{"compound": "melt-quenched amorphous Si65N30O5 (mass density 2.504 g cm⁻³)", "method": "r2SCAN+rVV10", "remark": "a learned potential made the glass", "κ_min (Cahill-Pohl, 300 K) [W/m-K]": 1.3, "glass-limit thermal conductivity from Cahill's formula for T ≫ Θ_D [W/m-K]": 1.6, "longitudinal speed of sound [km/s]": 8.30, "transverse sound velocity [km/s]": 4.89}
{"compound": "melt-quenched amorphous Ge50S30Si20", "method": "r2SCAN+rVV10", "remark": "a learned potential made the glass; its conductivities tend to be high", "κ_min (Cahill-Pohl, 300 K) [W/m-K]": 0.63, "glass-limit thermal conductivity from Cahill's formula for T ≫ Θ_D [W/m-K]": 0.67, "longitudinal speed of sound [km/s]": 4.50, "transverse sound velocity [km/s]": 2.62}
{"compound": "melt-quenched amorphous Ge30Se50Te20", "method": "r2SCAN+rVV10", "remark": "a learned potential made the glass; its conductivities tend to be high", "κ_min (Cahill-Pohl, 300 K) [W/m-K]": 0.26, "glass-limit thermal conductivity from Cahill's formula for T ≫ Θ_D [W/m-K]": 0.26, "longitudinal speed of sound [km/s]": 2.24, "transverse sound velocity [km/s]": 1.22}
{"compound": "melt-quenched amorphous Zn0.46In0.35Sn0.19O1.365", "method": "r2SCAN+rVV10", "remark": "a learned potential made the glass", "κ_min (Cahill-Pohl, 300 K) [W/m-K]": 0.94, "glass-limit thermal conductivity from Cahill's formula for T ≫ Θ_D [W/m-K]": 1.1, "longitudinal speed of sound [km/s]": 5.13, "transverse sound velocity [km/s]": 2.55}
{"compound": "melt-quenched amorphous Al2O3-SiO2-Y2O3 (molar ratio 39.6:50.7:9.7)", "method": "r2SCAN+rVV10", "remark": "a learned potential made the glass", "κ_min (Cahill-Pohl, 300 K) [W/m-K]": 1.2, "glass-limit thermal conductivity from Cahill's formula for T ≫ Θ_D [W/m-K]": 1.4, "longitudinal speed of sound [km/s]": 6.51, "transverse sound velocity [km/s]": 3.70}
{"compound": "melt-quenched amorphous Hf0.95Si0.05O0.8N0.8", "method": "r2SCAN+rVV10", "remark": "a learned potential made the glass", "κ_min (Cahill-Pohl, 300 K) [W/m-K]": 0.94, "glass-limit thermal conductivity from Cahill's formula for T ≫ Θ_D [W/m-K]": 1.0, "longitudinal speed of sound [km/s]": 4.96, "transverse sound velocity [km/s]": 2.58}
{"compound": "melt-quenched amorphous HfO2-Nb2O5-SiO2 (molar ratio 74.3:9.3:16.4)", "method": "r2SCAN+rVV10", "remark": "a learned potential made the glass", "κ_min (Cahill-Pohl, 300 K) [W/m-K]": 0.89, "glass-limit thermal conductivity from Cahill's formula for T ≫ Θ_D [W/m-K]": 0.98, "longitudinal speed of sound [km/s]": 4.71, "transverse sound velocity [km/s]": 2.46}
{"compound": "melt-quenched amorphous Se67Ge21Sn12", "method": "r2SCAN+rVV10", "remark": "a learned potential made the glass; its conductivities tend to be high", "κ_min (Cahill-Pohl, 300 K) [W/m-K]": 0.26, "glass-limit thermal conductivity from Cahill's formula for T ≫ Θ_D [W/m-K]": 0.27, "longitudinal speed of sound [km/s]": 2.26, "transverse sound velocity [km/s]": 1.23}
{"compound": "melt-quenched amorphous HfO2-ZrO2-Al2O3 (molar ratio 71.2:24.1:4.7)", "method": "r2SCAN+rVV10", "remark": "a learned potential made the glass", "κ_min (Cahill-Pohl, 300 K) [W/m-K]": 0.95, "glass-limit thermal conductivity from Cahill's formula for T ≫ Θ_D [W/m-K]": 1.1, "longitudinal speed of sound [km/s]": 4.96, "transverse sound velocity [km/s]": 2.64}
{"compound": "amorphous Si84C16 at 2.512 g/cm³", "method": "r2SCAN+rVV10", "remark": "a learned potential made the glass", "κ_min (Cahill-Pohl, 300 K) [W/m-K]": 1.2, "glass-limit thermal conductivity from Cahill's formula for T ≫ Θ_D [W/m-K]": 1.5, "longitudinal speed of sound [km/s]": 8.24, "transverse sound velocity [km/s]": 4.81}
{"compound": "melt-quenched amorphous Si0.67La0.28Al0.05O1.36N0.32", "method": "r2SCAN+rVV10", "remark": "a learned potential made the glass", "κ_min (Cahill-Pohl, 300 K) [W/m-K]": 0.94, "glass-limit thermal conductivity from Cahill's formula for T ≫ Θ_D [W/m-K]": 1.1, "longitudinal speed of sound [km/s]": 5.36, "transverse sound velocity [km/s]": 2.87}
{"compound": "amorphous Zn60Al40 oxide", "method": "r2SCAN+rVV10", "remark": "a learned potential made the glass", "κ_min (Cahill-Pohl, 300 K) [W/m-K]": 1.1, "glass-limit thermal conductivity from Cahill's formula for T ≫ Θ_D [W/m-K]": 1.3, "longitudinal speed of sound [km/s]": 6.05, "transverse sound velocity [km/s]": 3.04}
{"compound": "melt-quenched amorphous Te55Sb32Se13", "method": "r2SCAN+rVV10", "remark": "a learned potential made the glass; its conductivities tend to be high", "κ_min (Cahill-Pohl, 300 K) [W/m-K]": 0.24, "glass-limit thermal conductivity from Cahill's formula for T ≫ Θ_D [W/m-K]": 0.24, "longitudinal speed of sound [km/s]": 2.25, "transverse sound velocity [km/s]": 1.20}
{"compound": "melt-quenched amorphous Bi2O3-Nb2O5 (molar ratio 66:34)", "method": "r2SCAN+rVV10", "remark": "a learned potential made the glass", "κ_min (Cahill-Pohl, 300 K) [W/m-K]": 0.54, "glass-limit thermal conductivity from Cahill's formula for T ≫ Θ_D [W/m-K]": 0.56, "longitudinal speed of sound [km/s]": 3.05, "transverse sound velocity [km/s]": 1.67}
{"compound": "melt-quenched amorphous In0.47Ga0.3Sn0.23O1.615", "method": "r2SCAN+rVV10", "remark": "a learned potential made the glass", "κ_min (Cahill-Pohl, 300 K) [W/m-K]": 0.96, "glass-limit thermal conductivity from Cahill's formula for T ≫ Θ_D [W/m-K]": 1.1, "longitudinal speed of sound [km/s]": 5.20, "transverse sound velocity [km/s]": 2.67}
{"compound": "melt-quenched amorphous HfO2-SrO-Al2O3-ZrO2 (molar ratio 60.1:30.1:3.6:6.2)", "method": "r2SCAN+rVV10", "remark": "a learned potential made the glass", "κ_min (Cahill-Pohl, 300 K) [W/m-K]": 0.80, "glass-limit thermal conductivity from Cahill's formula for T ≫ Θ_D [W/m-K]": 0.86, "longitudinal speed of sound [km/s]": 4.35, "transverse sound velocity [km/s]": 2.35}